WCl$_{6}$(g) + 10 SiH$_{3}$Cl(g) → WSi$_{2}$(s) + 8 SiCl$_{2}$(g) + 15 H$_{2}$(g) was studied in optB88-vdW//rev-vdW-DF2 (remark: this method missed its lab check, putting depositions too far uphill), where its reaction energy (electronic) equals 6.61 eV, its reaction free energy at 200 °C with each gas at 1 bar equals -1.51 eV, its reaction free energy at 300 °C with each gas at 1 bar equals -3.01 eV and its reaction free energy at 400 °C with each gas at 1 bar equals -4.53 eV.
Within ωB97M-V//PBE0-D3(BJ), the gas-phase reaction Al(acac)Cl2 → AlCl2 + acac (acac: acetylacetonate) (remark: not checked against measurements) is found to have a molar reaction enthalpy at 298 K of 590.9 kJ/mol.
Within r2SCAN meta-GGA, an Ag dopant on a C site (AgC) in 4H-SiC (4H host, defect with net charge +3 on the hexagonal carbon lattice site) is found to have an off-center displacement of Ag of 0.10 Å.
Within DFT-LDA, HfO$_{2}$ with the monoclinic P21/c structure, In acceptors on 6.25% of the cation sublattice, O-site vacancies (1.56%) providing charge compensation (cell and ions relaxed to zero stress, single Hf$_{30}$In$_{2}$O$_{63}$ SQS cell) (remark: not checked against measurements) is found to have a ⟨ε$_{∞}$⟩ of 4.94.
Within transition-state theory on optB88-vdW//r²SCAN+rVV10, the reaction O-H* + Si3H8 → O-SiH2(SiH3)* + SiH4 on SiOCH, modeled as methylated amorphous SiO$_{2}$ with 2.8 Si-CH$_{3}$ and 1.4 OH per nm² (at a gas pressure of 10 Pa, in a 1.45 nm² simulation cell) (remark: r2SCAN+rVV10 missed its lab check on sticking probabilities; one patch of a glass that a learned potential made; the slab may have a lower form; with estimated vibrations) is found to have a log10(net TOF / s⁻¹) at 150 °C, without competing reactions of -13.6, a log10(net TOF / s⁻¹) at 250 °C, without competing reactions of -11.1, a log10(net TOF / s⁻¹) at 350 °C, without competing reactions of -9.4 and a log10(net TOF / s⁻¹) at 450 °C, without competing reactions of -8.2.
the gas-phase reaction SiMe3(OMe) + H2O → SiMe3(OH) + MeOH was studied in PBE0-D3(BJ) (remark: not checked against measurements; the barrier from the reactants' complex may be much higher), where its ΔH^‡ at 298 K for one step, referenced to isolated reactants equals 116.8 kJ/mol and its S(TS) − ΣS(separated reactants) at 298 K and 1 bar, one step equals -160 J/(mol K).
Within transition-state theory on optB88-vdW//r²SCAN+rVV10, H2 adsorbed on a full inhibitor layer of 1,3-dimethylimidazol-2-ylidene (bound by IMe → C5H7N2* + ½ H2; 2.6 per nm²) on bare Mo(110) surface (at a gas pressure of 10 Pa, in a 1.54 nm² simulation cell) (remark: r2SCAN+rVV10 missed its lab check on layers' densities and losses) is found to have a log10 of the equilibrium site occupancy (fraction of sites) by the intact molecule at 250 °C, neglecting reactions of -7.3.
Within rev-vdW-DF2//r²SCAN+rVV10, bis(acetylacetonato)dicarbonylruthenium adsorbed on a full inhibitor layer of aniline (bound by aniline → C6H6N* + ½ H2; 1.9 per nm²), less one molecule per cell, on bare Ru(0001) surface (supercell area of 1.57 nm²) (remark: not checked against measurements) is found to have a molecular ΔE$_{ads}$ (negative for binding) of -2.50 eV.